RPBE gives Ir3 cluster adsorbed on the bare TiN(111) surface with Ti termination (lowest-energy structure found, unreacted with the surface) (remark: the same calculation in r2SCAN+rVV10 missed its lab check; the slab's magnetism may be an artefact) an energy per atom to break the cluster up completely into isolated adatoms on the surface of -0.01 eV, an energy cost of splitting off one atom as an isolated adatom of 0.09 eV, an energy per atom above the bulk-metal reference of -0.69 eV and an average binding energy per atom of the supported cluster, free-atom reference (positive = bound) of 7.22 eV.

r2SCAN+rVV10 predicts that 3-atom Cu cluster on F-covered Si(100)-(2×1), each dimer atom bearing one F (most stable structure found, including reactions with the surface) (remark: this method missed its lab check; an atom lies within the surface; includes the cost of raising sunken adatoms to the surface; it reacts with the surface, and a lower structure may well be missing) has an energy per atom to break the cluster up completely into isolated adatoms on the surface of 0.51 eV.

PBEsol gives Ru_n (n = 3) on an α-cristobalite SiO2(101) slab carrying 4.9 surface NH2 groups/nm² (lowest-energy structure found, unreacted with the surface) (remark: the same calculation in r2SCAN+rVV10 missed its lab check; may include a change of the surface itself; an atom lies within the surface; includes the cost of raising sunken adatoms to the surface; rests on an intact structure that is metastable against reacting with the surface; the surface is metastable, as it has a lower form) an energy per atom to break the cluster up completely into isolated adatoms on the surface of 0.49 eV and an energy cost of splitting off one atom as an isolated adatom of 0.72 eV.